Computed values

## amorphous InGaZnO4 of low density (5.53 g/cm³), O atom (neighbours Ga at 1.82 Å (which has 3 O), Zn at 1.98 Å (4 O), In at 2.14 Å (5 O); 2.84 Å from the defect) at an O vacancy (charge +1; the missing O was bonded to 1 In and 2 Ga; nearest metals Ga at 1.7 Å, In at 2.2 Å, Ga at 2.5 Å, Zn at 3.0 Å and Ga at 3.5 Å)
HSE06 on r²SCAN geometries results
remark: not checked against measurements; a learned potential made the glass; it may ionize in a larger cell; this form is never the stable one in HSE06
A<sub>iso</sub>(¹⁷O): -31.6 MHz
smallest-magnitude principal component of the oxygen-17 hyperfine interaction: -18.9 MHz
oxygen-17 principal hyperfine parameter A of intermediate magnitude: -19.3 MHz
¹⁷O hyperfine tensor eigenvalue of greatest magnitude: -56.7 MHz